Simulation summary

RuGa on AlGaSb2(110) by r2SCAN with HSE06 band edges (remark: this method failed its lab check) => n-SBH 0.58 eV, p-SBH 0.27 eV
ZrAl3 on Ge(110) by r2SCAN with HSE06 band edges (remark: this method failed its lab check) => n-SBH 0.34 eV, p-SBH 0.31 eV
Pd(001) on TaN-ended Ta2N(−12−11) (ε-Fe2N structure) by r2SCAN+rVV10 (remark: this method failed its lab check) => work of separation 4.61 J m-2, work of adhesion (limited to the metal's work of cohesion) 4.20 J m-2, angle of contact 0 °
silver(111) on yttrium orthoaluminate (001) (orthorhombic perovskite type) by r2SCAN+rVV10 with HSE06 band edges => n-SBH 3.51 eV